Simulation summary

Q: What does r2SCAN give for Sm$_{2}$Co$_{15}$Ga$_{2}$ (space group R$\bar{3}$m, #166) (remark: metallic, and in good metals electrons carry most of the heat)?
A: The B/G ratio is 2.75, the longitudinal sound velocity is 5.13 km/s, the speed of sound (transverse waves) is 2.54 km/s, the average sound speed v$_{avg}$ is 2.85 km/s, the Debye temperature is 360 K and the κ$_{min}$ is 1.0 W m⁻¹ K⁻¹.

Q: What does r2SCAN give for Sc$_{4}$GaGeN (space group Cmcm, #63)?
A: The average Sc Bader charge is 1.56 e, the average Ga Bader charge is -2.14 e, the average Ge Bader charge is -2.15 e and the average N Bader charge is -1.97 e.

Task: estimate the r2SCAN result for TiNiRhPt (space group Pmmm, #47).
Answer: DOS at the Fermi level 0.36 per eV per atom

Q: What does r2SCAN+rVV10 give for C$_{6}$H$_{2}$CdN$_{2}$O$_{4}$ (space group P2$_{1}$/c, #14)?
A: The per-atom electron population of the occupied Cd(4d) states is 10, the cadmium 4d band centre (filled states only, valence band top at zero) is -6.07 eV, the per-atom electron population of the occupied C(2p) states is 2.4, the carbon 2p band centre (filled states only, valence band top at zero) is -5.61 eV, the per-atom electron population of the occupied O(2p) states is 4.8 and the oxygen 2p band centre (filled states only, valence band top at zero) is -2.99 eV.